Simulation summary

compound; system; method; remark; Arrhenius activation energy of the reaction from the adsorbed state at 250 °C [eV]; log10 of the surface reaction rate constant relative to the adsorbed state, k in s⁻¹, T = 250 °C
W(110) (clean surface); "reaction C4H9S* + H2O → BuSH + OH* at a full inhibitor layer of butanethiol (bound by BuSH → C4H9S* + ½ H2; 6.1 per nm²), in-plane cell area 1.48 nm², pressure of the gas 10 Pa"; transition-state theory on rev-vdW-DF2//r2SCAN+rVV10; "r2SCAN+rVV10 missed its lab check on layers' densities and losses; includes a rearrangement of the surface"; 0.33; 9.1